Pt2Mo-type MoNi2, (001)-oriented surface, 15.2 Å film
functional: DFT (PBE)
remark: doubtful: it includes the strain energy of another functional's geometry
E_surf: 2.53 J m⁻²